DFT results

[r2SCAN] a-InGaZnO4 (low density, 5.24 g/cc), O atom (bonded to 1 In, 1 Ga and 1 Zn; 2.88 Å from the defect) at an O vacancy holding one H (charge -1; as H on metal; the missing O was bonded to 1 In, 1 Ga and 1 Zn; nearest metals Ga at 1.7 Å, Zn at 1.9 Å, Zn at 2.9 Å, In at 3.2 Å and In at 3.6 Å) (remark: such values missed their lab check; a learned potential made the glass; it may ionize in a larger cell; metals trap two of the electrons, and in HSE06 such forms are almost never as stable as charge +1): nuclear quadrupole coupling constant C_Q of ¹⁷O = 5.17 MHz, quadrupole asymmetry parameter η = 0.29